Simulation summary

Within r²SCAN+rVV10//rev-vdW-DF2, ring opening of adsorbed cyclo[CH(O)CHCHCHCH] to CHCHCHCHCHO* on Ru(0001) (remark: not checked against measurements) is found to have a reaction energy (each species adsorbed separately) of -0.67 eV.
the gas-phase reaction AlH3(py) → AlH3 + pyridine (py: pyridine) was studied in a collision-limit estimate on ωB97M(2)//PBE0-D3(BJ) (remark: not checked against measurements), where its log10 of an upper bound on the high-pressure rate constant in s⁻¹ (200 °C) equals 2.7, its log10 of an upper bound on the high-pressure rate constant in s⁻¹ (300 °C) equals 5.1 and its log10 of an upper bound on the high-pressure rate constant in s⁻¹ (400 °C) equals 6.8.
Within rev-vdW-DF2 on r²SCAN+rVV10 geometries, one K atom on free-standing monolayer graphene with a pore from four removed atoms (one C and its three nearest neighbours) edged by 6 atoms each bearing one H (remark: not checked against measurements) is found to have a barrier to pass through the sheet from where it lands of 1.37 eV.
Within r²SCAN+rVV10, the ligand transfer Cl* + Zn(C2H5)2 → C2H5* + ZnCl(C2H5), which hands C2H5 to a top Ni atom (originally bonded to 5 Cl) on NiCl2(10-14) (1.44 nm² cell) (remark: its electronic state is in doubt; the saddle may be that of another motion) is found to have a Bader charge of the reacting Cl atom at the transition state of -0.62 e, a Bader charge of the reacting Zn atom at the transition state of 0.92 e and a Bader charge of the reacting C atom at the transition state of -0.09 e.